DFT results

Cd + Cs system (two neutral atoms in free space), lowest electronic state found, relative to the separate atoms | scalar-relativistic LDA (remark: not checked against measurements) | V(r = 0.8 Å): 733.4 eV | V(r = 0.9 Å): 465.2 eV | V(r = 1 Å): 294.7 eV | V(r = 1.1 Å): 189.1 eV | V(r = 1.2 Å): 124.0 eV | V(r = 1.3 Å): 83.10 eV
Pd3P in Pnma, r2SCAN structure, axes c < a < b | HSE06 | ballistic conductance per unit area across the (001) plane: 0.440 ×10¹⁵ S/m² | ballistic conductance per unit area across the (100) plane: 0.445 ×10¹⁵ S/m² | ballistic conductance per unit area across the (010) plane: 0.383 ×10¹⁵ S/m² | ballistic conductance per unit area across the (110) plane: 0.443 ×10¹⁵ S/m² | ballistic conductance per unit area across the (101) plane: 0.431 ×10¹⁵ S/m² | ballistic conductance per unit area across the (011) plane: 0.421 ×10¹⁵ S/m²
Si vacancy near the Si4O5N2/Si(001) interface, 5.0 Å into the Si from interface 2, at a site bonded to 4 Si | r2SCAN (remark: one site in one model; a nearby site is lower; a lower state of another sort isn't counted; the same calculation in HSE06 missed its lab check) | effective correlation energy U for defect charge q = +1: -0.01 eV
the aqueous cleavage of the Ge-Ge bond of GeHF2-GeH3 (a cluster model of germanium) by F⁻, 3 further explicit waters, etchant at 1 mol/L, associative path | ωB97M-V/SMD//B3LYP-D4 (remark: this method missed its lab check; no saddle was found, so a constrained structure stands in for it; in ωB97M-V/SMD it lies below a neighboring minimum, so is no barrier from that side) | Gibbs free energy of the first transition state (Ge-F bond formation) relative to the separated reactants at 25 °C: 33.1 kJ/mol
elementary step HI* + * → H* + I* on Rh(111) with 6.0 I/nm² pre-adsorbed, 1.01 nm² cell | harmonic transition-state theory on r²SCAN+rVV10//rev-vdW-DF2 (remark: the same calculation in rev-vdW-DF2 missed its lab check on clean surfaces' barriers; any barrier to entering the layer is left out; the saddle is mainly another motion than the bond's breaking; the slab's lower magnetic state isn't used) | log10 γ (reaction probability per gas-phase collision with the surface, no blocking by the layer, 300 °C): 0.0
a 5-layer stack of BN in Ab Bc Cb Ac Cb stacking, sites lettered from the bottom, anions in capitals | rev-vdW-DF2 (remark: not checked against measurements) | avg. ESP at layer 2 atoms minus avg. ESP at layer 1 atoms (bottom-up numbering): 161.0 mV | avg. ESP at layer 3 atoms minus avg. ESP at layer 2 atoms (bottom-up numbering): 1.4 mV | avg. ESP at layer 4 atoms minus avg. ESP at layer 3 atoms (bottom-up numbering): -135.7 mV | avg. ESP at layer 5 atoms minus avg. ESP at layer 4 atoms (bottom-up numbering): 103.0 mV
wurtzite-structure AlN with 33.3% of its cation sites occupied by Lu, (0001) film at +1% biaxial strain, one quasi-random Al32Lu16N48 cell, uniform polarization reversal through the layered hexagonal structure | r²SCAN+rVV10 (remark: this method missed its lab check; real films switch at far lower fields) | intrinsic Ec from the steepest slope of the path (forward): 23.8 MV/cm | Ec (intrinsic, max. path slope, backward): 23.8 MV/cm
clean (110) surface of molybdenum, reaction Mo(CO)6 → Mo(CO)5* + CO* at a full inhibitor layer of hexafluoroacetylacetone (enol) (bound by Hhfac → C5HO2F6* + ½ H2; 2.6 per nm²), less one molecule per cell,, 1.54 nm² cell, gas at 10 Pa | transition-state theory on r²SCAN+rVV10 (remark: not checked against measurements; from a constrained structure, not a true saddle; the top may be a constrained point on the way into the layer; with estimated vibrations) | log10 of the net rate per site in s⁻¹ at 150 °C, ignoring competing reactions: 4.2 | log10 of the net rate per site in s⁻¹ at 250 °C, ignoring competing reactions: 4.1 | log10 of the net rate per site in s⁻¹ at 350 °C, ignoring competing reactions: 3.8
amorphous form of InGaZnO4, O atom (of a hydroxyl; neighbours Ga at 1.86 Å (which has 5 O), In at 2.17 Å (6 O); H at 1.035 Å; 1.03 Å from the defect) at interstitial H (charge +1; as a hydroxyl; nearest metals Ga at 2.3 Å, Zn at 2.6 Å, In at 2.8 Å, In at 2.9 Å and In at 3.0 Å) | r²SCAN with half a core hole (remark: such values missed their lab check; a learned potential made the glass; includes a lasting rearrangement of the glass) | E_onset(with defect) − E_onset(without defect) for the same atom's O K-edge absorption: 0.95 eV | O K-edge absorption centroid shift relative to the same atom without the defect: 1.30 eV
the gas-phase dissociative ionization e⁻ + CH2ClBr → CHClBr⁺ + H + 2 e⁻ | r²SCAN-D4//ωB97X-D3(BJ) | 0 K thermochemical threshold energy: 12.07 eV
Ga dangling bond backed by two As atoms and one O atom near the Al2O3 interface with the cation-terminated (001) face of In0.5Ga0.5As, 0.5 Å into the In0.5Ga0.5As from interface 1, the upper cation-terminated (001) face of In0.5Ga0.5As against Al2O3, total charge +1, reaction: Ga-H → bare Ga + H in a nearby bond | HSE06 (remark: one path at one site in one model; the bonds that change differ from those named; a higher saddle may be missing; not checked against measurements) | energy of the transition state relative to the neutral passivated site alone and a hole at the valence edge of In0.5Ga0.5As: 1.52 eV
Ca2Pd2Ga in C2/c, r2SCAN structure, axes b < c < a | HSE06 | average Fermi velocity: 7.06 ×10⁵ m/s
diamond-cubic Ge in Fd-3m, Al on a lattice site, with the pure elements as reservoirs | HSE06 (remark: an unsure finite-size correction; not checked against measurements) | ΔHf (EF = E_VBM + Eg/2): 0.02 eV | q minimizing the formation energy E_f(q) at EF = Eg/2 above the VBM: -1 e | formation energy in the -1 charge state with the Fermi level at the valence band maximum: 0.40 eV
OH-covered m-HfO2(001) with 7.6 nm⁻² bridge-bonded OH, after one-for-one Br-for-OH exchange of 7.6 OH nm⁻², removal of one surface atom as HfBr4(g), 1.05 nm² cell | r²SCAN+rVV10 (remark: not checked against measurements; an upper bound) | removal energy at the easiest site found, with any ligands taken from the surface: 2.76 eV
WSi2 in I4/mmm, suspended (110)-oriented film, 1.82 nm in thickness,, 8 atomic layers, 300 K, current along [1-1-1] | RPBE on rescaled r²SCAN geometries (remark: not checked against measurements) | ballistic conductance per unit width: 8.79 G₀/nm | ballistic conductance normalised to cross-sectional area: 0.371 ×10¹⁵ S/m² | specific ballistic conductance (G/A) divided by its bulk value: 2.33 | conductivity relative to bulk at the same constant relaxation time: 1.05
sinoite (Si2ON2), Si-site Pb | r²SCAN with HSE06 band edges (remark: such peaks were too low in GaN) | Eem (radiative h⁺ capture, initial charge -2): 2.03 eV
aqueous-phase Si–O bond scission in the SiO2 model cluster SiF3-OSi(OH)3 by H2O with the assistance of H2PO4⁻, 3 further explicit waters, etchant at 1 mol/L, associative path | ωB97M-V/SMD//B3LYP-D4 (remark: this method missed its lab check; the change with temperature is unreliable; a lower path may exist) | Gibbs free energy barrier at 80 °C (largest rise from the reactants or any preceding minimum): 45.2 kJ/mol | per-bond log10 TST rate (rate in s⁻¹) for 1 M etchant at T = 80 °C: 6.2 | Gibbs free energy barrier at 160 °C (largest rise from the reactants or any preceding minimum): 49.3 kJ/mol | per-bond log10 TST rate (rate in s⁻¹) for 1 M etchant at T = 160 °C: 7.0
gaseous GeH2(NH3)⁻, doublet, in loosely held pieces, anion of: amminedihydridogermanium | ωB97X-D3(BJ) | closest Ge-H distance: 1.617 Å | germanium–nitrogen distance: 3.818 Å
AlI3* + CuCl* → AlClI3* + Cu* step on the (001) surface of θ-CuAl2 with Al termination | harmonic transition-state theory on RPBE//rev-vdW-DF2 (remark: further bonds break past the saddle) | log10 of the forward rate coefficient in s⁻¹ per surface site at 200 °C, for unit coverages of the reactants: 8.0 | log10 of the forward rate coefficient in s⁻¹ per surface site at 300 °C, for unit coverages of the reactants: 8.9 | log10 of the forward rate coefficient in s⁻¹ per surface site at 400 °C, for unit coverages of the reactants: 9.6
an isolated pair of neutral Xe and Cs atoms, lowest electronic state found | scalar-relativistic r²SCAN | E(HOMO) at a distance of 0.35 Å: -3.74 eV | E(HOMO) at a distance of 0.4 Å: -3.51 eV | E(HOMO) at a distance of 0.45 Å: -4.57 eV | E(HOMO) at a distance of 0.5 Å: -7.61 eV | E(HOMO) at a distance of 0.6 Å: -5.06 eV | E(HOMO) at a distance of 0.7 Å: -3.81 eV
short-circuited RuO2(101)/wz-AlN(0001)/RuO2(101) heterostructure with each electrode terminated by its O plane, 8 cation planes thick, rutile RuO2 strained to fit the film, single domain | TASK on r²SCAN+rVV10 geometries (remark: the same calculation in HSE06 missed its lab check; an electrode reconstructed; an interface reacted) | electron barrier Φe at the interface with negative bound polarization charge: 5.05 eV | electron Schottky barrier height with polarization pointing toward the interface: 3.58 eV | p-type Schottky barrier with polarisation pointing away from the interface: 0.92 eV | hole injection barrier at the electrode to which the polarization points: 2.39 eV
diffusion of the O vacancy along the Σ5 (210)[001] symmetric tilt grain boundary in rock-salt MgO, charge 0 | PBEsol (remark: not checked against measurements; not relaxed in its magnetic state) | defect segregation energy, E_seg, from the MgO bulk to the boundary (negative for attraction): -0.58 eV
W in Im-3m, I trapped at a vacancy | r2SCAN (remark: not checked against measurements; the small cell strains the interstitial, raising its energy) | log₁₀ cv for 50% I trapping at 100 °C (cv in vacancies per host atom): -175.6 | log₁₀ cv for 50% I trapping at 400 °C (cv in vacancies per host atom): -97.1 | log₁₀ cv for 50% I trapping at 800 °C (cv in vacancies per host atom): -60.8
the product complex of the gas-phase ligand exchange CoCl2 + Al(CH3)3 → Co(CH3)Cl + Al(CH3)2Cl, quartet | PBE0-D3(BJ)//ωB97X-D3(BJ) (remark: not checked against measurements) | 298 K enthalpy referenced to the isolated reactants: -155.6 kJ/mol